Calculated properties

According to r2SCAN, the wurtzite AlP(21$\bar{3}$0) surface has a surface formation energy of 0.95 J/m². According to r2SCAN, the Cu$_{3}$As(30$\bar{3}$1) surface (space group P6$_{3}$/mmc) has a surface formation energy of 0.89 J/m². At the r2SCAN level, the ScCo$_{2}$P$_{2}$(001) surface (space group I4/mmm) shows a surface formation energy of 1.48 J/m². According to r2SCAN, the PrPtSb(0001) surface (space group P$\bar{6}$m2) has a surface formation energy of 1.13 J/m². According to r2SCAN, the B2 FeCo(210) surface (space group Pm$\bar{3}$m) has a surface formation energy of 2.94 J/m². At the r2SCAN+rVV10 level, the CdSnP$_{2}$(11$\bar{2}$0) surface (space group R3m) shows a surface formation energy of 0.68 J/m². According to r2SCAN+U, the monoclinic WO$_{2}$(010) surface has a surface formation energy of 2.61 J/m². At the r2SCAN level, the Ti$_{3}$Cr$_{2}$Tc$_{2}$(10$\bar{1}$4) surface (space group R$\bar{3}$m) shows a surface formation energy of 2.65 J/m². At the r2SCAN level, the Sc$_{3}$NbC$_{3}$(100) surface (space group Pm$\bar{3}$m) shows a surface formation energy of 1.41 J/m². According to r2SCAN+rVV10, the Y$_{3}$InS(110) surface (space group Pnma) has a surface formation energy of 1.23 J/m². At the r2SCAN level, the Ni$_{11}$CuSn$_{2}$Te$_{2}$Se$_{2}$(001) surface (space group P4mm) shows a surface formation energy of 0.23 J/m². According to r2SCAN+rVV10, the Pd$_{3}$Cu$_{2}$Au$_{4}$Sn(10$\bar{1}$0) surface (space group R$\bar{3}$m) has a surface formation energy of 1.54 J/m². According to r2SCAN, the PrPt$_{2}$(100) surface (space group Fd$\bar{3}$m) (different surface termination) has a surface formation energy of 1.63 J/m². At the r2SCAN+rVV10 level, the (010) surface of Zn2SbN3 (space group Cc) shows a surface formation energy of 1.82 J/m². According to r2SCAN, the KAl$_{3}$O$_{5}$(101) surface (space group P2$_{1}$2$_{1}$2$_{1}$) has a surface formation energy of 1.14 J/m². According to r2SCAN, the B$_{5}$O$_{3}$N$_{3}$(10$\bar{1}$2) surface (space group P$\bar{6}$2m) has a surface formation energy of 2.00 J/m².